Calculations on an O atom (bonded to 2 Ga and 1 Zn; 3.23 Å from the defect) at interstitial H (charge -1; as a hydroxyl; nearest metals Ga at 2.3 Å, Ga at 2.5 Å, Zn at 2.8 Å, In at 2.9 Å and In at 3.0 Å) in amorphous InGaZnO4 with HSE06 on r2SCAN geometries (remark: such values missed their lab check; a learned potential made the glass; it may ionize in a larger cell; metals trap two of the electrons, and in HSE06 such forms are almost never as stable as charge +1; includes a lasting rearrangement of the glass) yield a ¹⁷O quadrupolar coupling constant C_Q of -3.74 MHz.